Calculated properties

DD-PBE0 + transition-state theory with r²SCAN prefactors run on oxygen vacancy in low-density amorphous InGaZnO4 (5.53 g/cm³), 168-atom sample no. 8 (remark: a learned potential made the glass; not checked against measurements) finished: log10 of the defect's diffusivity in cm²/s (at 100 °C, Fermi level at the conduction band minimum, with trapping at charge 0) = -35.0, log10 of the defect's diffusivity in cm²/s (at 200 °C, Fermi level at the conduction band minimum, with trapping at charge 0) = -28.0, log10 of the defect's diffusivity in cm²/s (at 300 °C, Fermi level at the conduction band minimum, with trapping at charge 0) = -23.5, log10 of the defect's diffusivity in cm²/s (at 400 °C, Fermi level at the conduction band minimum, with trapping at charge 0) = -20.3
HSE06 (relaxed in HSE06) + transition-state theory with r²SCAN prefactors run on H interstitial in 2:3:1 (In:Ga:Zn) amorphous In-Ga-Zn oxide, 174-atom sample no. 8 (remark: a learned potential made the glass; the activation energy is too high, to judge by measurements) finished: log10 of the defect's diffusivity in cm²/s (charge +1, at 100 °C) = -19.1, log10 of the defect's diffusivity in cm²/s (charge +1, at 200 °C) = -15.3, log10 of the defect's diffusivity in cm²/s (charge +1, at 300 °C) = -12.9, log10 of the defect's diffusivity in cm²/s (charge +1, at 400 °C) = -11.2